Calculated properties

[HSE06-D3(BJ)//r²SCAN+rVV10] β-Si3N4(0001) with 6.0 NH2 and 6.0 NH per nm², etch step (*N)2(*NH)Si(CF3) + HF(g) + H2O(g) → (*N)2SiF(CF3) + *NH2 + H2O(g) (HF breaking the Si-N back bond (to *NH), with H2O as the proton's relay), 1.50 nm² cell (remark: the path runs on past a lower adduct): calculated HOMO–LUMO gap of the thin slab after the step (including surface states, any gaseous product removed) = 4.49 eV, highest occupied eigenvalue of the reacted slab, referenced to the vacuum level, with no gas-phase products present = -5.38 eV, slab LUMO energy vs. vacuum after reaction, with any gas-phase product removed = -0.88 eV
[r²SCAN ΔSCF on r²SCAN+rVV10 geometries] monoclinic HfO₂(-111) hydroxylated to 2.3 bridged and 2.3 terminal OH groups/nm², C atom (bonded to H, C and 2 Co) of intact adsorbed dicobalt hexacarbonyl tert-butylacetylene, areal coverage of 0.76 per square nanometer (remark: its lab check passed, but had no case like this; less sure, as electrons probably drifted into a level that the hole pulls down): C 1s BE (vs. E_vac of the adsorbate-free surface, one-point calibration to experiment) = 289.97 eV
[r²SCAN with half a core hole] low-density a-InGaZnO₄ model with ρ = 5.53 g·cm⁻³, O atom (neighbours Ga at 1.93 Å (which has 4 O), Ga at 1.96 Å (4 O), Ga at 1.97 Å (4 O), Ga at 2.13 Å (5 O); 2.21 Å from the defect) at an O vacancy (charge +2; the missing O was bonded to 2 Ga and 1 Zn; nearest metals Ga at 1.8 Å, Zn at 2.0 Å, Ga at 2.1 Å, Ga at 3.3 Å and Ga at 3.7 Å) (remark: such values missed their lab check; a learned potential made the glass): O K-edge XAS onset shift vs. the same atom in the defect-free structure = -0.31 eV, ΔE_centroid (O K-edge XAS, relative to the same atom without the defect) = -0.47 eV
[r²SCAN ΔSCF on r²SCAN+rVV10 geometries] α-cristobalite SiO2(101) with 4.9 single silanols per nm², O atom (in CH3O3Zn; bonded to 2 O) of the adsorbed product of the step O-ZnMe* + O3 → O-Zn(OOOMe)* (earlier: ZnMe2 binds at O-H and loses Me as CH4), coverage 0.61 per nm² (remark: not checked against measurements; the product may have lower forms; less sure, as electrons probably drifted into a level that the hole pulls down): core-level O 1s binding-energy shift relative to O bonded to 2 O in gaseous O₃ = -6.84 eV, screening (final-state) part of the O 1s binding-energy shift vs. O bonded to 2 O in O₃(g) = -2.02 eV
[r²SCAN] hexagonal titanium silicocarbide (P6₃/mmc, no. 194), oxygen interstitial, most stable site, O replaces C and kicks it off its lattice site, O bonded to 6 Ti, displaced C off-lattice (remark: rough, from a coarse k-mesh): V_rel = 4.8 Å^3
[r²SCAN+rVV10 on rev-vdW-DF2 geometries] clean hexagonal La₂O₃(0001) slab, ordered monolayer of the amine C6H7N (R-NH2 → RNH2*, R = phenyl), packing density 2.99 molecules/nm², 2 per supercell (remark: this kind of calculation missed its lab check; such changes were mostly too negative): vacuum level shift ΔE_vac on coating, excluding band bending = -0.46 eV
[r²SCAN with a full core hole] gallium zinc oxide (amorphous, 2 Ga per 1 Zn), O atom (neighbours Ga at 1.89 Å (which has 4 O), Ga at 1.91 Å (4 O), Ga at 1.96 Å (5 O); 2.47 Å from the defect) at an O vacancy (charge +2; the missing O was bonded to 3 Ga; nearest metals Ga at 2.2 Å, Ga at 2.2 Å, Ga at 2.8 Å, Ga at 3.3 Å and Zn at 3.4 Å) (remark: such values missed their lab check; a learned potential made the glass; includes a lasting rearrangement of the glass): O K-edge XAS onset shift vs. the same atom in the defect-free structure = -0.27 eV, ΔE_centroid (O K-edge XAS, relative to the same atom without the defect) = -0.12 eV
[r²SCAN] Ag at the (11-24)[1-100] symmetric tilt grain boundary of hcp Ru, most open Ru substitutional site, solute coverage 1/0.65 nm⁻² (remark: this method missed its lab check): segregation energy ΔE_seg from a bulk Ru substitutional site (negative if bound) = -1.25 eV
[ωB97M-V/SMD//B3LYP-D4] third intermediate in the aqueous cleavage of the Si-N bond of SiF3-NHSi(NH2)3 (a cluster model of silicon nitride) by acid hydrolysis with H3O⁺, 3 further explicit waters, etchant at 1 mol/L, associative path; at this point: adduct: Si-N Wiberg bond order (bond to the leaving group) = 0.44, IAO partial charge of the central Si = 2.02 e, charge of the departing N atom in the intrinsic atomic orbital basis = -0.97 e, WBI of the newly formed Si–O bond = 0.70
[r²SCAN] indium gallium oxide (amorphous, 1 In per 2 Ga), O atom (bonded to 1 In and 2 Ga at 1.88 to 2.18 Å), defect-free, melt-quenched sample 4 (remark: such values missed their lab check; a learned potential made the glass): oxygen-17 quadrupolar coupling C_Q = 5.72 MHz, η (EFG) = 0.85
[PBE0-D3(BJ) on r²SCAN+rVV10 geometries] vitreous WO₃, reaction W-O + H2S → W-SH + H-O of one molecule with one W-O bond, at one 1.7 Å bond picked for a low transition state, with the attacked W bonded to 4 O, and the leaving O to 1 W (remark: a learned potential made the glass; its cells are open ones, with large voids): calculated supercell bandgap at the Γ point prior to insertion of the molecule = 4.42 eV, calculated supercell band gap at Γ with the unreacted molecule nearby = 4.40 eV
[r²SCAN+rVV10] S adsorbed on clean Au(100), coverage 17.8 nm⁻², surface area of 1.34 nm² per cell (remark: a rebuilt layer, which a real surface needn't reach; from a provisional projection): initial-state average ICOHP of the back bonds to Au left unbroken, for surface Au that gains 1 added S neighbors = -0.67 eV, post-modification mean ICOHP of surviving Au-Au back bonds at surface Au bonded to 1 added S = -0.66 eV
[r²SCAN] grain-boundary diffusion of Co along the Σ11 (332)[1-10] symmetric tilt boundary of fcc Cu (remark: this method missed its lab check): Arrhenius activation energy for diffusion along [1-10], including any point-defect formation term = 1.32 eV, Arrhenius activation energy for diffusion along [11-3], including any point-defect formation term = 1.56 eV, activation energy in the easiest direction minus the bulk value = -0.66 eV, lowest grain-boundary diffusion activation energy relative to bulk, including the segregation energy = -0.66 eV
[optB88-vdW//rev-vdW-DF2] O₂* → 2 O* on O-precovered Rh(111) (9.9 O/nm²), in-plane cell area 1.01 nm² (remark: the same calculation in rev-vdW-DF2 missed its lab check on clean surfaces' barriers; the layer rearranges into a higher form than its reference, and a lower one may exist; the search may have missed a lower arrangement of the layer): transition-state energy relative to the separately adsorbed products = 2.14 eV
[RPBE on r²SCAN geometries] orthorhombic titanium monosilicide (Pnma, no. 62), gallium-on-silicon substitution, rich limits from the elemental reference phases or the onset of spontaneous vacancy formation, neglecting secondary compound phases (remark: not checked against measurements): solution energy of Ga under Ti-rich conditions, relative to bulk Ga = -0.87 eV, solution energy of Ga under Si-rich conditions, relative to bulk Ga = 0.61 eV
[r²SCAN] indium zinc oxide (amorphous, 1 In per 5 Zn), O atom (bonded to 4 Zn; 3.15 Å from the defect) at interstitial H (charge +1; as a hydroxyl; nearest metals Zn at 2.3 Å, Zn at 2.4 Å, Zn at 2.5 Å, Zn at 2.5 Å and Zn at 2.8 Å) (remark: such values missed their lab check; a learned potential made the glass; the sign means little, as η is near 1): oxygen-17 quadrupolar coupling C_Q = -2.86 MHz, η (EFG) = 0.97
[ωB97X-D3(BJ)] gaseous ScEt3, name: triethylscandium: Sc–C distance (center to ligand) = 2.171 Å, minimum C-Sc-C angle = 117 degrees, largest carbon–scandium–carbon bond angle = 125 degrees
[ωB97X-D3(BJ)] the transition state of the gas-phase oxygen transfer Ir(CH2CHCH2)(CO)2 + N2O → IrO(CH2CHCH2)(CO)2 + N2, singlet path, step 1 of 2: magnitude of the imaginary vibrational frequency = 716 1/cm, additional inter-reactant Ir–N bond distance = 3.87 Å, Ir-N Mayer bond order (extra bond between the reactants) = 0.13, overall charge on the first reactant's atoms by Hirshfeld (stockholder) partitioning = 0.21 e
[r²SCAN] bulk SiGe (F-43m) in which 1.56% of the germanium sites are occupied by zinc (impurity density 3.7×10²⁰ cm⁻³), ordered alloy, periodic dopants in charge state q = 0, undoped lattice parameters from r2SCAN (remark: not checked against measurements): mean Δa/a0 (free cell) = -0.008 %, dopant lattice expansion coefficient β = (Δa/a)/N = -0.22 Å^3, calculated energy gap change attributable purely to doping-induced lattice strain = 0.000 eV
[GGA-PBEsol] diffusion of the pair of substitutional B and a vacancy on Si sites along the Σ11 (113)[1-10] symmetric tilt grain boundary in fluorite CoSi2 (remark: not checked against measurements): point-defect segregation energy from bulk CoSi₂ (negative if exothermic) = -2.30 eV
[ωB97X-D3(BJ)] the gas-phase ligand exchange Nb(CH3)3F2 + Al(CH3)3 → Nb(CH3)4F + Al(CH3)2F: change in entropy from reactants to products at 298 K and 1 bar = -10.6 J/(mol K), ZPE correction to ΔH_rxn = 5.2 kJ/mol
[CCSD(T) with measured sublimation enthalpies] reaction Ir(EtCp)(cod)(g) + 13/12 HCHO(g) → Ir(s) + 13/6 cyclo[C(CHCH3)CHCHCHCH](g) + 11/12 CH4(g) + 13/12 H2O(g), cod: 1,5-cyclooctadiene: ΔH_298K for the reaction = 0.53 eV
[DD-r²SCAN] 4H-carborundum, defect pair of a vanadium-on-silicon substitution and the hydrogen interstitial, most favourable atomic arrangement for each defect charge (remark: not checked against measurements): (+/2+) level relative to the valence band maximum = 0.78 eV, dε(+2/+1)/dP, referenced to the VBM = 4 meV/GPa, pressure coefficient of the (+2/+1) transition level relative to the conduction band, as depth below the CBM = -1 meV/GPa
[CCSD(T) with measured sublimation enthalpies and rev-vdW-DF2's formation energy of the solid] reaction Cu(hfac)(vtms)(g) + [AlCl3]2(g) + 2 H2(g) → CuAl(s) + Al(hfac)Cl2(g) + vtms(g) + 4 HCl(g), hfac: hexafluoroacetylacetonate, vtms: vinyltrimethylsilane, SiC5H12: ΔH_298K for the reaction = 3.33 eV